BH2F(ads) → BH2(ads) + F(ads) on the W(110) surface | harmonic transition-state theory on rev-vdW-DF2 (remark: this method missed its lab check on barriers) | log10(k_f/s⁻¹) at 200 °C: 7.5 | log10(k_f/s⁻¹) at 300 °C: 8.4 | log10(k_f/s⁻¹) at 400 °C: 9.1 | log10 of the reverse rate coefficient in s⁻¹ per surface site at 300 °C, for unit coverages of the reacting species: 5.8 | log₁₀ of the surface reaction probability per collision from the gas phase at 300 °C: 0.0
the reaction NH2* + O* → NH* + OH* on Si-terminated C49-TiSi2(021) (axes a < c < b) | harmonic transition-state theory on optB88-vdW//rev-vdW-DF2 (remark: the same calculation in rev-vdW-DF2 missed its lab check on barriers) | common logarithm of the rate constant of the forward reaction in s⁻¹ per site, at 200 °C and unit coverages: 4.8 | common logarithm of the rate constant of the forward reaction in s⁻¹ per site, at 300 °C and unit coverages: 6.1 | common logarithm of the rate constant of the forward reaction in s⁻¹ per site, at 400 °C and unit coverages: 7.1 | log10 of the reverse rate coefficient in s⁻¹ per surface site at 300 °C, for unit coverages of the reacting species: 10.5
the reaction CH2CHC* → CHCHC* + H* on Ru/Si-terminated CsCl-type RuSi(110) | harmonic transition-state theory on optB88-vdW//rev-vdW-DF2 (remark: the same calculation in rev-vdW-DF2 missed its lab check on barriers) | log10(k_f/s⁻¹) at 200 °C: -1.2 | log10(k_f/s⁻¹) at 300 °C: 1.3 | log10(k_f/s⁻¹) at 400 °C: 3.0 | log10 of the reverse rate coefficient in s⁻¹ per surface site at 300 °C, for unit coverages of the reacting species: 2.6
the reaction Si2Cl6* → SiCl2SiCl3* + Cl* on Si-terminated tetragonal MoSi2(112) precovered with 9.7 O per nm², 1.24 nm² cell | harmonic transition-state theory on RPBE//rev-vdW-DF2 (remark: the surface itself rearranges; the layer rearranges into a lower form than its reference; the layer has a lower arrangement that the search missed; counts from the reactant's rearranged layer; the search may have missed a lower arrangement of the layer; may include a further rebuilding of the surface; the barrier may be too low, as DFT didn't follow the whole path; the reactant is unbound in this method, so this means little) | log10(k_f/s⁻¹) at 200 °C: 1.5 | log10(k_f/s⁻¹) at 300 °C: 3.6 | log10(k_f/s⁻¹) at 400 °C: 5.0
reaction Rh(C2H4)2(Cp)* → Rh(cyclo[CCHCHCHCH])(C2H4)2* + H* on Rh(111) precovered with 5.1 O per nm², supercell area of 1.57 nm² | harmonic transition-state theory on r2SCAN+rVV10//rev-vdW-DF2 (remark: the same calculation in rev-vdW-DF2 missed its lab check on clean surfaces' barriers; the slab's lower magnetic state isn't used; may be too fast, as any rise to the separated fragments isn't counted) | log10(k_f/s⁻¹) at 200 °C: 9.5 | log10(k_f/s⁻¹) at 300 °C: 10.0 | log10(k_f/s⁻¹) at 400 °C: 10.4
Al(C2H5)3F* + TiF3* -> Al(C2H5)2F* + Ti(C2H5)F3* on γ-TiAl(110) with Al termination | harmonic transition-state theory on RPBE//rev-vdW-DF2 (remark: may include the slab's own magnetism; a lower minimum lies just before the saddle) | common logarithm of the rate constant of the forward reaction in s⁻¹ per site, at 200 °C and unit coverages: 3.6 | common logarithm of the rate constant of the forward reaction in s⁻¹ per site, at 300 °C and unit coverages: 5.2 | common logarithm of the rate constant of the forward reaction in s⁻¹ per site, at 400 °C and unit coverages: 6.3
CH2C(C)CC(ads) → CH2CCC(ads) + C(ads) on Ru(0001) | harmonic transition-state theory on rev-vdW-DF2 (remark: this method missed its lab check on barriers) | log10(k_f/s⁻¹) at 200 °C: 0.9 | log10(k_f/s⁻¹) at 300 °C: 3.1 | log10(k_f/s⁻¹) at 400 °C: 4.7 | log10 of the reverse rate coefficient in s⁻¹ per surface site at 300 °C, for unit coverages of the reacting species: 0.9
*AlH(CH3)2Cl → *AlH(CH3)2 + *Cl on the Al/Ni-terminated NiAl(110) facet | harmonic transition-state theory on RPBE//rev-vdW-DF2 | log10(k_f/s⁻¹) at 200 °C: 7.3 | log10(k_f/s⁻¹) at 300 °C: 8.3 | log10(k_f/s⁻¹) at 400 °C: 9.0 | log10 of the reverse rate coefficient in s⁻¹ per surface site at 300 °C, for unit coverages of the reacting species: 7.0
Mo(NH2)F5* → Mo(HF)(NH)F4* on the Mo/N-terminated β-Mo2N(001) surface | harmonic transition-state theory on r2SCAN+rVV10//rev-vdW-DF2 (remark: the same calculation in rev-vdW-DF2 missed its lab check on barriers; may include the slab's own magnetism; only an estimate, as no saddle converged; further bonds break past the saddle) | log10(k_f/s⁻¹) at 200 °C: -2.2 | log10(k_f/s⁻¹) at 300 °C: 0.7 | log10(k_f/s⁻¹) at 400 °C: 2.7
CH3F* → CH3* + F* on the Si-terminated NbSi2(10-12) surface | harmonic transition-state theory on rev-vdW-DF2 (remark: this method missed its lab check on barriers; a structure isn't fully relaxed) | log10(k_f/s⁻¹) at 200 °C: 5.9 | log10(k_f/s⁻¹) at 300 °C: 7.2 | log10(k_f/s⁻¹) at 400 °C: 8.2 | log10 of the reverse rate coefficient in s⁻¹ per surface site at 300 °C, for unit coverages of the reacting species: -11.3 | log₁₀ of the surface reaction probability per collision from the gas phase at 300 °C: -5.9
CH3C(CH2)OH(ads) → CH3C(CH)OH(ads) + H(ads) on the Cu(111) surface | harmonic transition-state theory on optB88-vdW//rev-vdW-DF2 (remark: the same calculation in rev-vdW-DF2 missed its lab check on barriers) | log10(k_f/s⁻¹) at 200 °C: -0.6 | log10(k_f/s⁻¹) at 300 °C: 1.7 | log10(k_f/s⁻¹) at 400 °C: 3.4 | log10 of the reverse rate coefficient in s⁻¹ per surface site at 300 °C, for unit coverages of the reacting species: 6.0 | log₁₀ of the surface reaction probability per collision from the gas phase at 300 °C: -9.0
surface reaction CH(ads) + O(ads) → OH(ads) + C(ads) on Mo(111) | harmonic transition-state theory on optB88-vdW//rev-vdW-DF2 (remark: the same calculation in rev-vdW-DF2 missed its lab check on barriers) | common logarithm of the rate constant of the forward reaction in s⁻¹ per site, at 200 °C and unit coverages: 4.3 | common logarithm of the rate constant of the forward reaction in s⁻¹ per site, at 300 °C and unit coverages: 5.8 | common logarithm of the rate constant of the forward reaction in s⁻¹ per site, at 400 °C and unit coverages: 6.9 | log10 of the reverse rate coefficient in s⁻¹ per surface site at 300 °C, for unit coverages of the reacting species: 11.3
*CHOH → *HCO + *H on the Ni/Si-terminated NiSi(111) facet | harmonic transition-state theory on optB88-vdW//rev-vdW-DF2 (remark: the same calculation in rev-vdW-DF2 missed its lab check on barriers) | log10(k_f/s⁻¹) at 200 °C: 9.1 | log10(k_f/s⁻¹) at 300 °C: 9.8 | log10(k_f/s⁻¹) at 400 °C: 10.2 | log10 of the reverse rate coefficient in s⁻¹ per surface site at 300 °C, for unit coverages of the reacting species: -2.0
*CH3CH → *CH2CH + *H on the Co/Si-terminated CoSi(100) facet | harmonic transition-state theory on r2SCAN+rVV10//rev-vdW-DF2 (remark: the same calculation in rev-vdW-DF2 missed its lab check on barriers; the slab's lower magnetic state isn't used) | log10(k_f/s⁻¹) at 200 °C: 10.9 | log10(k_f/s⁻¹) at 300 °C: 11.4 | log10(k_f/s⁻¹) at 400 °C: 11.7 | log10 of the reverse rate coefficient in s⁻¹ per surface site at 300 °C, for unit coverages of the reacting species: 10.3
Ir(C2H5)(CO)3(ads) → Ir(C2H4)(CO)3(ads) + H(ads) on the Ir(111) surface | harmonic transition-state theory on r2SCAN+rVV10//rev-vdW-DF2 (remark: the same calculation in rev-vdW-DF2 missed its lab check on barriers; a ligand is bound by another atom than usual; only an estimate, as no saddle converged; further bonds break past the saddle) | log10(k_f/s⁻¹) at 200 °C: 9.6 | log10(k_f/s⁻¹) at 300 °C: 10.1 | log10(k_f/s⁻¹) at 400 °C: 10.5 | log10 of the reverse rate coefficient in s⁻¹ per surface site at 300 °C, for unit coverages of the reacting species: 6.4
CHCHCHC_ad → CHCHC_ad + CH_ad on ZrSi2(021) (Si-term., c < a < b) | harmonic transition-state theory on optB88-vdW//rev-vdW-DF2 (remark: the same calculation in rev-vdW-DF2 missed its lab check on barriers) | log10(k_f/s⁻¹) at 200 °C: 0.6 | log10(k_f/s⁻¹) at 300 °C: 2.8 | log10(k_f/s⁻¹) at 400 °C: 4.4 | log10 of the reverse rate coefficient in s⁻¹ per surface site at 300 °C, for unit coverages of the reacting species: -3.7
conversion of adsorbed MoO2Cl2 and adsorbed SiI3 into adsorbed MoO2Cl and adsorbed SiClI3 on Si-terminated Mo3Si(110) | harmonic transition-state theory on RPBE//rev-vdW-DF2 (remark: close to its periodic image, so may depend on the cell's size; further bonds break past the saddle) | common logarithm of the rate constant of the forward reaction in s⁻¹ per site, at 200 °C and unit coverages: -0.4 | common logarithm of the rate constant of the forward reaction in s⁻¹ per site, at 300 °C and unit coverages: 2.0 | common logarithm of the rate constant of the forward reaction in s⁻¹ per site, at 400 °C and unit coverages: 3.6 | log10 of the reverse rate coefficient in s⁻¹ per surface site at 300 °C, for unit coverages of the reacting species: -0.8
the reaction EtCpH* → (EtCp)* + H* on Al/Co-terminated CoAl(110), EtCpH: 1-ethylcyclopentadiene | harmonic transition-state theory on RPBE//rev-vdW-DF2 | log10(k_f/s⁻¹) at 200 °C: 10.4 | log10(k_f/s⁻¹) at 300 °C: 11.1 | log10(k_f/s⁻¹) at 400 °C: 11.6 | log10 of the reverse rate coefficient in s⁻¹ per surface site at 300 °C, for unit coverages of the reacting species: 5.4 | log₁₀ of the surface reaction probability per collision from the gas phase at 300 °C: -5.7
reaction Al(CH3CH(CH2)CH3)(Me-amd)* → Al(CH3CH(CH2)CH3)* + Me-amd* on Al-terminated θ-CuAl2(001), Me-amd: N,N'-dimethylacetamidinate | harmonic transition-state theory on rev-vdW-DF2 (remark: this method missed its lab check on barriers; the saddle has no imaginary mode on a rigid slab; DFT didn't follow the whole path) | log10(k_f/s⁻¹) at 200 °C: 3.7 | log10(k_f/s⁻¹) at 300 °C: 5.3 | log10(k_f/s⁻¹) at 400 °C: 6.4 | log10 of the reverse rate coefficient in s⁻¹ per surface site at 300 °C, for unit coverages of the reacting species: 5.7
the reaction Rh(acac)(CO)2* → Rh(CO)2* + acac* on Al/Rh-terminated RhAl(110), acac: acetylacetonate | harmonic transition-state theory on rev-vdW-DF2 (remark: this method missed its lab check on barriers; the barrier may be too low, as DFT didn't follow the whole path) | log10(k_f/s⁻¹) at 200 °C: 9.5 | log10(k_f/s⁻¹) at 300 °C: 10.4 | log10(k_f/s⁻¹) at 400 °C: 11.0 | log10 of the reverse rate coefficient in s⁻¹ per surface site at 300 °C, for unit coverages of the reacting species: 3.4 | log₁₀ of the surface reaction probability per collision from the gas phase at 300 °C: 0.0
reaction iPr-amd* → CH3CH(CH3)NC(CH2)NCH(CH3)CH3* + H* on Si-terminated NiSi2(111), iPr-amd: N,N'-diisopropylacetamidinate | harmonic transition-state theory on rev-vdW-DF2 (remark: this method missed its lab check on barriers) | log10(k_f/s⁻¹) at 200 °C: 5.4 | log10(k_f/s⁻¹) at 300 °C: 6.7 | log10(k_f/s⁻¹) at 400 °C: 7.6 | log10 of the reverse rate coefficient in s⁻¹ per surface site at 300 °C, for unit coverages of the reacting species: 6.1
the reaction SiH4* + F* → SiH3* + HF* on Si-terminated PtSi(011) (axes b < a < c) | harmonic transition-state theory on RPBE//rev-vdW-DF2 | common logarithm of the rate constant of the forward reaction in s⁻¹ per site, at 200 °C and unit coverages: -8.0 | common logarithm of the rate constant of the forward reaction in s⁻¹ per site, at 300 °C and unit coverages: -4.6 | common logarithm of the rate constant of the forward reaction in s⁻¹ per site, at 400 °C and unit coverages: -2.1 | log10 of the reverse rate coefficient in s⁻¹ per surface site at 300 °C, for unit coverages of the reacting species: 2.9
SiF2CH3* ⟶ SiFCH3* + F* at the Si-terminated (011) facet of IrSi (lattice constants b < a < c) | harmonic transition-state theory on rev-vdW-DF2 (remark: this method missed its lab check on barriers) | log10(k_f/s⁻¹) at 200 °C: 11.8 | log10(k_f/s⁻¹) at 300 °C: 11.9 | log10(k_f/s⁻¹) at 400 °C: 12.0 | log10 of the reverse rate coefficient in s⁻¹ per surface site at 300 °C, for unit coverages of the reacting species: 6.9
CH3CH(CH2)CH3 ligand loss from adsorbed Al(CH3CH(CH2)CH3)(acac) giving surface-bound Al(acac) and CH3CH(CH2)CH3 species on Al3Sc(111) (Al/Sc-terminated), acac: acetylacetonate | harmonic transition-state theory on RPBE//rev-vdW-DF2 | log10(k_f/s⁻¹) at 200 °C: 6.8 | log10(k_f/s⁻¹) at 300 °C: 8.0 | log10(k_f/s⁻¹) at 400 °C: 8.8 | log10 of the reverse rate coefficient in s⁻¹ per surface site at 300 °C, for unit coverages of the reacting species: 5.9